Simulation summary

compound; symmetry; case; functional; remark; electron affinity [eV]
MoSSe; P-3m1; sheet, 1 layer; revPBE; doubtful; 3.4
In2GaAsSb2; P3m1, no. 156; (11-20)-oriented surface, 4.5 Å thick film; hybrid DFT (HSE06); -; 3.6
KSbS2; C2/c, no. 15; (001)-oriented surface, 8.8 Å thick film; LAK; -; 3.1
1T-HfSe2; -; freestanding sheet, 5-layer stack; DFT-LDA; -; 5.4